wurtzite Al0.75Sc0.25N with Mg on 2.08% of the cation sites and Hf on 2.08% of the cation sites (stress-free, one quasi-random Al34Sc12HfMgN48 cell) was studied in r²SCAN+rVV10, where its ε_⊥(0) relative to c at fixed strain equals 9.17 and its static dielectric tensor component ε_33 at fixed strain equals 12.23.
GaN (wurtzite), Zn content 8.33% and Ti content 8.33% of cation sites ((0001) film, +2% biaxial strain, one Ga₄₀Zn₄Ti₄N₄₈ SQS) was studied in LDA (remark: not checked against measurements), where its ε_⊥(0) relative to c at fixed strain equals 11.36 and its static dielectric tensor component ε_33 at fixed strain equals 13.22.
wurtzite ZnO with 25% Cd on the cation sublattice ((0001) film, +3% biaxial strain, one Zn₃₆Cd₁₂O₄₈ SQS) was studied in r²SCAN+rVV10 (remark: not checked against measurements), where its ε_⊥(0) relative to c at fixed strain equals 10.16 and its static dielectric tensor component ε_33 at fixed strain equals 11.71.
Within LDA, GaN (wurtzite), Zn content 8.33% and Zr content 8.33% of cation sites ((0001) film, 0% biaxial strain, one Ga₄₀Zn₄Zr₄N₄₈ SQS) (remark: not checked against measurements) is found to have an ε_⊥(0) relative to c at fixed strain of 10.65 and a static dielectric tensor component ε_33 at fixed strain of 13.29.
wurtzite Ga0.75Sc0.25N with Al on 25% of the cation sites (stress-free, one quasi-random Ga24Sc12Al12N48 cell) was studied in HSE06 (remark: not checked against measurements), where its ε_⊥(0) relative to c at fixed strain equals 9.65 and its static dielectric tensor component ε_33 at fixed strain equals 12.07.
Within LDA, wurtzite Al0.75Sc0.25N with Y on 16.7% of the cation sites (stress-free, one quasi-random Al28Sc12Y8N48 cell) is found to have an ε_⊥(0) relative to c at fixed strain of 10.69 and a static dielectric tensor component ε_33 at fixed strain of 15.21.
Within r2SCAN, AlN (wurtzite), Sr content 4.17% and Si content 4.17% of cation sites (stress-free, Al₄₄Sr₂Si₂N₄₈ SQS supercell, one configuration) is found to have an ε_⊥(0) relative to c at fixed strain of 8.21 and a static dielectric tensor component ε_33 at fixed strain of 10.35.
GaN (wurtzite), Sr content 25% and Hf content 25% of cation sites (stress-free, Ga₂₄Sr₁₂Hf₁₂N₄₈ SQS supercell, one configuration) was studied in PBEsol (remark: not checked against measurements), where its ε_⊥(0) relative to c at fixed strain equals 13.07 and its static dielectric tensor component ε_33 at fixed strain equals 16.08.